Computed values

crystal  symmetry  case  functional  remark  net spin magnetic moment per cell [Bohr magnetons]  largest on-site spin moment [Bohr magnetons]
RbKNb2O6  Amm2  N substituting for O (site 4 of 4), 8.33% N  DFT-r2SCAN  -  1  0.534
Zn₂SiO₄ phase II  -  neutral interstitial Li atom, 28-atom cell  DFT (LDA)  doubtful  0.001  0.000
SnGe2SiO8  C2/m  Cl substituting for O (next to 2 Ge and 1 Si), 12.5% Cl  DFT (LDA)  doubtful  0.000  0.000
AlB2N3  I-4m2  Cd substituting for Al, 1 in 5  SCAN  -  1  0.124
Cd5S4Se  Cm  N substituting for S (site 1 of 4), 1 in 12  DFT-PBEsol  doubtful  0.317  0.062
ordered GeS₀.₅Se₁.₅  C2  substitutional vanadium impurity at the Ge site (next to 2 S and 2 Se), 1 in 12  DFT-PBEsol  -  1  0.825
ordered InP₀.₂As₀.₈  Cm  neutral vacancy on the As sublattice (site 3 of 4), 30-atom cell  DFT-PBEsol  doubtful  0.066  0.008
Al2O3  R-3  Ge substituting for Al (site 1 of 3), 25% Ge  DFT-PBEsol  doubtful: the moment doesn't fit the electron count, so bands are partly filled on this k-mesh  0.861  0.301
cotunnite-type SrH₂  -  substitutional La impurity at the Sr site, 1 in 8  PBE+D3(BJ)  doubtful  0.224  0.027
AlFeBi₂O₆  R3  substitutional Ge impurity at the Bi site (site 2 of 2), 1 in 8  DFT (LDA)  not the ground state  19  4.064
argutite (GeO₂)  -  neutral vacancy on the Ge sublattice, 24-atom cell  DFT (LDA)  doubtful: the moment doesn't fit the electron count, so bands are partly filled on this k-mesh  3.656  0.495
In2MnFeO6  P-6m2  Cl substituting for O (next to 1 Fe and 3 In), 16.7% Cl  DFT-PBE  not the ground state  9.094  3.576
InGa3S4  P3m1  Br substituting for S (site 3 of 4), 1 in 16  r2SCAN+D3(BJ)  -  1  0.067
Mn5O8  C2/m  neutral Mn vacancy (site 1 of 3), 26-atom cell  DFT-r2SCAN  doubtful: this method may have relaxed the cell to another structure than the given one  5  3.770
TaAgO₃  R3̄c  substitutional Mo impurity at the Ta site, 1 in 8  SCAN  doubtful  0.333  0.282
ilmenite TiNiO₃  -  substitutional Ga impurity at the Ni site, 1 in 8  r2SCAN+rVV10  -  13  1.592
NiMgO₂  C2/m  neutral vacancy on the O sublattice (next to 2 Mg and 4 Ni), 24-atom cell  r2SCAN+rVV10  doubtful: the moment doesn't fit the electron count, so bands are partly filled on this k-mesh  10.12  1.635
ordered Cd₀.₂₅Mg₀.₇₅F₂  C2/m  substitutional O impurity at the F site (site 3 of 3), 12.5% O  SCAN  -  1  0.543
ordered Ge₀.₅Si₀.₅O₂  Cmmm  substitutional N impurity at the O site (next to 2 Ge and 1 Si), 1 in 16  DFT (LDA)  -  1  0.735
ordered Ge₀.₂₅Si₀.₇₅O₂  C2  neutral vacancy on the Si sublattice (site 2 of 2), 24-atom cell  DFT-PBE  -  4  0.724
ordered In₀.₃₇₅Al₀.₆₂₅N  Pm  neutral vacancy on the N sublattice (site 6 of 8), 32-atom cell  revPBE  doubtful  0.365  0.026
CuFeTi2O6  R3  neutral Cu vacancy, 40-atom cell  DFT-r2SCAN  -  21  3.847
Ge₅Si₇  Cm  neutral vacancy on the Si sublattice (site 2 of 7), 36-atom cell  DFT-PBE  doubtful  0.332  0.071
Mg6ZnO7  R-3m  N substituting for O (site 3 of 4), 4.76% N  DFT-PBE  -  1  0.470
Zr3N4  I-43d  neutral Zr vacancy, 28-atom cell  DFT-PBE  -  4  0.388
kyanite (Al₂SiO₅)  -  neutral vacancy on the Al sublattice (site 4 of 4), 32-atom cell  vdW-DF-cx  -  3  0.564
BiSb₃Se₃Te₃  -  neutral Se-on-Sb antisite (next to 1 Se and 5 Te) in a sheet, 20-atom cell  PBEsol+D3(BJ)  doubtful  0.320  0.102
perovskite-type NbRbO₃  Amm2  neutral vacancy on the Nb sublattice, 30-atom cell  DFT-r2SCAN  -  1  0.338
GaAl4N5  Imm2  C substituting for N (next to 2 Al and 2 Ga), 20% C  DFT-r2SCAN  doubtful: the moment doesn't fit the electron count, so bands are partly filled on this k-mesh  0.558  0.118
ordered Cs₀.₅K₀.₅H  R3̄m  substitutional Sr impurity at the Cs site, 1 in 7  DFT-PBEsol  doubtful: the k-mesh, or the interpolation on it, may be too coarse  0.402  0.012
AlInSc₂O₆  R3  substitutional Mg impurity at the Sc site (site 1 of 2), 1 in 8  DFT-PBEsol  -  0.998  0.063
NbTaNa₂O₆  R3  substitutional Hf impurity at the Ta site, 1 in 4  DFT-PBEsol  -  0.999  0.095